According to HSE06 hybrid DFT, C15H13MnN2O4 [P-1] has a calculated energy band gap of 3.12 eV.

According to r2SCAN+rVV10, Y<sub>6</sub>Ge<sub>2</sub>SbTe<sub>3</sub> [C2/m] has a DOS at E<sub>F</sub> with SOC of 0.20 per eV per atom.